## zinc-blende ZnS
optB88-vdW results
m_e*: 0.16 mₑ
experiment: electron mass = 0.34 m_e (cubic)

## Au3CsS2 (space group P-3m1)
GGA-PBEsol results
m_e*: 0.35 mₑ